At the r2SCAN+rVV10 level, the (100) surface of Hg2BeTe3 in Cmc21 (ending in Hg over Te) shows a specific surface energy of 0.25 J/m². At the r2SCAN+U level, a (1 1 0)-oriented surface of MnSiO3 in C2/c, #15 (top layer O, then Mn) shows a specific surface energy of 0.84 J/m².